Simulation summary

When anti-CdCl2-type Cs2O (R-3m) (+2.4% biaxial strain in the (0001) plane) is calculated with r2SCAN+D3(BJ), the strain-induced change in total energy is 2.844 meV per atom and the average in-plane stress (σxx + σyy)/2 (tensile > 0) is 0.552 GPa.
We ran SevenNet-l3i5 (machine-learned potential) on InGaAlP3 (P3m1) (+3.6% shear strain between [1-100] and [0001]) and found that its strain-induced change in total energy is 2.858 meV per atom and its shearing stress (τ) is 1.136 GPa.
We ran DFT-PBE on In2Te3 (Imm2) (+2% uniaxial strain along [001]) and found that its strain-induced change in total energy is 0.792 meV per atom and its uniaxial tensile stress (negative in compression) is 0.334 GPa.
When In4Ga2P3As3 (Cm) (-1% uniaxial strain along [001]) is calculated with DFT-PBEsol, the strain-induced change in total energy is 0.498 meV per atom and the uniaxial tensile stress (negative in compression) is -0.605 GPa.
We ran MACE-MPA-0 (machine-learned potential) on tritungsten carbide (Pnma, no. 62) (biaxial ε∥ = -1.6%, (010) plane) and found that its strain-induced change in total energy is 8.435 meV per atom and its average in-plane stress (σxx + σyy)/2 (tensile > 0) is -6.032 GPa.
When Zr2GeSiO8 (I-4) (-1% biaxial strain in the (001) plane) is calculated with rigid-ion Morse (force field), the strain-induced change in total energy is 4.010 meV per atom and the average in-plane stress (σxx + σyy)/2 (tensile > 0) is -6.371 GPa.
When rock-salt lead monoselenide (+1% strain applied along the [110] axis) is calculated with rev-vdW-DF2, the strain-induced change in total energy is 0.469 meV per atom and the uniaxial tensile stress (negative in compression) is 0.535 GPa.
When Ir2PtCuAl8 (C222, no. 21) (ε = +2.4% along [001], all other strain components zero) is calculated with MACE-MPA-0 (machine-learned potential), the strain-induced change in total energy is 6.543 meV per atom and the uniaxial tensile stress (negative in compression) is 5.400 GPa.